Computed values

## In2Ga2Se3Te (P3m1), ε_biax = -4.5% in the (0001) plane, all other strains zero
PBE+D3(BJ) results
average distance from each atom to its closest neighbor: 2.557 angstrom
minimum distance from Ga to its nearest neighbors: 2.479 angstrom
largest Ga–ligand distance in the first coordination shell: 2.593 angstrom

## Re2SSe3, nanosheet
DFT (r2SCAN) results
average distance from each atom to its closest neighbor: 2.445 angstrom
thickness excluding van der Waals radii: 3.504 angstrom
a-axis lattice constant: 3.129 angstrom
unit cell dimension b: 5.890 angstrom
mean distance between the rhenium site and the 6 closest atoms: 2.505 angstrom

## TiCuAl4 (Amm2), ε_biax = +1% in the (001) plane, all other strains zero
DFT-PBE results
average distance from each atom to its closest neighbor: 2.746 angstrom
minimum distance from Ti to its nearest neighbors: 2.791 angstrom
largest Ti–ligand distance in the first coordination shell: 2.880 angstrom

## In4Se3S (P3m1)
PBE+D3(BJ) results
average distance from each atom to its closest neighbor: 2.623 angstrom
a-axis lattice constant: 3.979 angstrom
c lattice constant: 16.66 angstrom
mean distance between the indium site and the 4 closest atoms: 2.662 angstrom

## ZrSSe, nanosheet, at the lattice parameters of MoSSe
DFT-PBE results
average distance from each atom to its closest neighbor: 2.555 angstrom
thickness excluding van der Waals radii: 3.563 angstrom
mean distance between the zirconium site and the 6 closest atoms: 2.590 angstrom

## Nb2CrN3 (P-6m2), at the lattice parameters of Nb2MoN3
DFT-PBEsol results
average distance from each atom to its closest neighbor: 2.163 angstrom
mean distance between the chromium site and the 6 closest atoms: 2.118 angstrom

## InAlPSb (P-4m2), at the lattice parameters of InAlAsSb
DFT (r2SCAN) results
average distance from each atom to its closest neighbor: 2.597 angstrom
mean distance between the phosphorus site and the 4 closest atoms: 2.569 angstrom

## Rb3CsCl3I (Pm-3m), under uniaxial strain of +2% in the [110] direction, other dimensions fixed
DFT-PBE results
average distance from each atom to its closest neighbor: 3.520 angstrom
minimum distance from Cl to its nearest neighbors: 3.520 angstrom
largest Cl–ligand distance in the first coordination shell: 3.555 angstrom